Simulation summary

1. CoHfSi(010) (space group #62), 7.6 Å film: hybrid DFT (HSE06) (remark: doubtful: it includes the strain energy of another functional's geometry) surface energy per unit area 2.70 J/m^2
2. AuC2Ti4Zn(11-20) (space group #187), 6.1 Å film: HISS work function 3.32 eV
3. SrGe2 (space group R-3m), (11-20) surface, 4.1 Å film: DFT (PBEsol) surface energy per unit area 0.68 J/m^2
4. Cu2S2SeSn (space group #8), neutral Sn monovacancy, 36-atom cell, from the pure elements: hybrid DFT (HSE06) (remark: doubtful: it includes the strain energy of another functional's geometry) defect formation enthalpy ΔHf 3.83 eV
5. AsGa4In2Sb5 (space group #156), Bi substitutional on Sb (site 3 of 5), 1 in 15: DFT (r2SCAN) substitution energy E_sub 0.49 eV
6. InGaBAs3 (space group Imm2): CAM-B3LYP theoretical largest gap near EF 3.174 eV, theoretical E_gap (HOMO-LUMO) 3.174 eV
7. SrFe2OS2 (space group Pmmn): LAK (remark: not the ground state; doubtful: it includes the strain energy of another functional's geometry) ΔHf -1.56 eV per atom
8. NaO (sodium peroxide) (space group #64), (110) slab, 8.6 Å film: MACE-MPA-0 (machine-learned potential) surface energy per unit area 0.49 J/m^2
9. Sr3Sb2S4Te2 (space group R-3m): HSE06+D3(BJ) theoretical largest gap near EF 1.265 eV, theoretical E_gap (HOMO-LUMO) 1.265 eV
10. hexagonal lanthanum phosphate, neutral P self-interstitial, 36-atom cell: DFT (r2SCAN) total spin magnetic moment of the cell 1 μB, maximum spin magnetic moment on a single atom 0.173 μB
11. Ag2Br6NaSb (space group #146), neutral Br monovacancy (site 1 of 2), 30-atom cell, from the pure elements: DFT (PBEsol) defect formation enthalpy ΔHf 2.48 eV
12. B5GaP6 (space group #8), neutral Ga on the B site (site 2 of 5), 24-atom cell: DFT (PBEsol) electronic density of states near the Fermi level (within about 0.4 eV) 0.038 states/eV per atom